According to DFT-r2SCAN, cesium potassium palladium hydride (CsKPdH<sub>4</sub>) (I-4m2) has an electron effective mass for density of states calculations of 1.3 m_0, a N<sub>c</sub> at 300 K of 3.6e+19 cm⁻³, an energy separation between the two lowest conduction bands of 1.06 eV, a valence-band hole effective mass of 10 m_0, a density of states effective mass of holes of 17 m_0 and an effective density of states at the valence band edge at 300 K of 1.8e+21 cm⁻³.

At the r2SCAN+rVV10 level, silver cadmium bromide (AgCdBr<sub>3</sub>) (P2<sub>1</sub>/m) shows an electron effective mass for density of states calculations of 0.26 m_0, a N<sub>c</sub> at 300 K of 3.2e+18 cm⁻³, an energy separation between the two lowest conduction bands of 1.22 eV, a valence-band hole effective mass of 4.2 m_0, a density of states effective mass of holes of 5.9 m_0 and an effective density of states at the valence band edge at 300 K of 3.6e+20 cm⁻³.

At the DFT-r2SCAN level, ScHSe (P-6m2) shows an electron effective mass for density of states calculations of 1.6 m_0, a N<sub>c</sub> at 300 K of 5.1e+19 cm⁻³, an energy separation between the two lowest conduction bands of 0.00 eV, a valence-band hole effective mass of 0.16 m_0, a density of states effective mass of holes of 0.21 m_0 and an effective density of states at the valence band edge at 300 K of 2.5e+18 cm⁻³.

At the r2SCAN+U+rVV10 level, dirubidium manganese tetrachloride (I4/mmm) shows an electron effective mass for density of states calculations of 6.6 m_0, a N<sub>c</sub> at 300 K of 4.2e+20 cm⁻³, an energy of the next same-spin conduction band above the lowest conduction band of 0.01 eV, a valence-band hole effective mass of 5.3 m_0, a density of states effective mass of holes of 4.5 m_0 and an effective density of states at the valence band edge at 300 K of 2.4e+20 cm⁻³.

According to DFT-r2SCAN, Pr<sub>2</sub>SbO<sub>5</sub>F (P2<sub>1</sub>/c) has an electron effective mass for density of states calculations of 0.72 m_0, a N<sub>c</sub> at 300 K of 1.5e+19 cm⁻³, an energy separation between the two lowest conduction bands of 0.25 eV, a valence-band hole effective mass of 6.3 m_0, a density of states effective mass of holes of 9.2 m_0 and an effective density of states at the valence band edge at 300 K of 7e+20 cm⁻³.

According to DFT-r2SCAN, yttrium aluminum nitride (YAl<sub>3</sub>N<sub>4</sub>) (Cm) has an electron effective mass for density of states calculations of 0.29 m_0, a N<sub>c</sub> at 300 K of 3.9e+18 cm⁻³, an energy separation between the two lowest conduction bands of 1.30 eV, a valence-band hole effective mass of 3.0 m_0, a density of states effective mass of holes of 6.2 m_0 and an effective density of states at the valence band edge at 300 K of 3.9e+20 cm⁻³.

At the r2SCAN+U level, potassium lithium cobalt oxide (KLiCoO<sub>3</sub>) (Cmcm) shows an electron effective mass for density of states calculations of 3.6 m_0, a N<sub>c</sub> at 300 K of 1.7e+20 cm⁻³, an energy of the next same-spin conduction band above the lowest conduction band of 1.21 eV, a valence-band hole effective mass of 7.4 m_0, a density of states effective mass of holes of 13 m_0 and an effective density of states at the valence band edge at 300 K of 1.2e+21 cm⁻³.

At the DFT-r2SCAN level, bismuth molybdenum oxide (Bi<sub>2</sub>MoO<sub>6</sub>) (Cmce) shows an electron effective mass for density of states calculations of 0.75 m_0, a N<sub>c</sub> at 300 K of 1.6e+19 cm⁻³, an energy separation between the two lowest conduction bands of 1.85 eV, a valence-band hole effective mass of 2.1 m_0, a density of states effective mass of holes of 7.7 m_0 and an effective density of states at the valence band edge at 300 K of 5.4e+20 cm⁻³.

At the r2SCAN+U level, ZnCoGeO<sub>4</sub> (P4<sub>1</sub>22) shows an electron effective mass for density of states calculations of 0.32 m_0, a N<sub>c</sub> at 300 K of 4.6e+18 cm⁻³, an energy of the next same-spin conduction band above the lowest conduction band of 0.87 eV, a valence-band hole effective mass of 3.0 m_0, a density of states effective mass of holes of 5.4 m_0 and an effective density of states at the valence band edge at 300 K of 3.2e+20 cm⁻³.

At the r2SCAN+rVV10 level, C<sub>16</sub>H<sub>18</sub>BrNO<sub>2</sub> (P2<sub>1</sub>) shows an electron effective mass for density of states calculations of 4.8 m_0, a N<sub>c</sub> at 300 K of 2.6e+20 cm⁻³, an energy separation between the two lowest conduction bands of 0.00 eV, a valence-band hole effective mass of 24 m_0, a density of states effective mass of holes of 12 m_0 and an effective density of states at the valence band edge at 300 K of 9.9e+20 cm⁻³.

At the r2SCAN+rVV10 level, C<sub>12</sub>H<sub>8</sub>CdI<sub>2</sub>N<sub>4</sub>O (P2<sub>1</sub>) shows an electron effective mass for density of states calculations of 5.1 m_0, a N<sub>c</sub> at 300 K of 2.9e+20 cm⁻³, an energy separation between the two lowest conduction bands of 0.00 eV, a valence-band hole effective mass of 16 m_0, a density of states effective mass of holes of 9.8 m_0 and an effective density of states at the valence band edge at 300 K of 7.6e+20 cm⁻³.

At the r2SCAN+rVV10 level, francium yttrium silver iodide (Fr<sub>2</sub>YAgI<sub>6</sub>) (Fm-3m) shows an electron effective mass for density of states calculations of 0.97 m_0, a N<sub>c</sub> at 300 K of 2.4e+19 cm⁻³, an energy separation between the two lowest conduction bands of 0.18 eV, a valence-band hole effective mass of 0.68 m_0, a density of states effective mass of holes of 5.5 m_0 and an effective density of states at the valence band edge at 300 K of 3.3e+20 cm⁻³.

At the r2SCAN+rVV10 level, Li2PbSnCl8 (P-1) shows an electron effective mass for density of states calculations of 6.9 m_0, a N<sub>c</sub> at 300 K of 4.6e+20 cm⁻³, an energy separation between the two lowest conduction bands of 1.03 eV, a valence-band hole effective mass of 2.5 m_0, a density of states effective mass of holes of 4.4 m_0 and an effective density of states at the valence band edge at 300 K of 2.3e+20 cm⁻³.

At the r2SCAN+rVV10 level, thallium cadmium trichloride (Pnma) shows an electron effective mass for density of states calculations of 1.7 m_0, a N<sub>c</sub> at 300 K of 5.4e+19 cm⁻³, an energy separation between the two lowest conduction bands of 0.00 eV, a valence-band hole effective mass of 1.4 m_0, a density of states effective mass of holes of 2.7 m_0 and an effective density of states at the valence band edge at 300 K of 1.1e+20 cm⁻³.

At the r2SCAN+rVV10 level, KYGeS3 (P2_1/m, #11) shows an electron effective mass for density of states calculations of 1.6 m_0, a N<sub>c</sub> at 300 K of 5.2e+19 cm⁻³, an energy separation between the two lowest conduction bands of 0.70 eV, a valence-band hole effective mass of 0.98 m_0, a density of states effective mass of holes of 3.5 m_0 and an effective density of states at the valence band edge at 300 K of 1.6e+20 cm⁻³.

At the DFT-r2SCAN level, silver aluminum tin selenide (AgAlSnSe<sub>4</sub>) (Imma) shows an electron effective mass for density of states calculations of 0.12 m_0, a N<sub>c</sub> at 300 K of 1e+18 cm⁻³, an energy separation between the two lowest conduction bands of 0.36 eV, a valence-band hole effective mass of 0.61 m_0, a density of states effective mass of holes of 4.0 m_0 and an effective density of states at the valence band edge at 300 K of 2e+20 cm⁻³.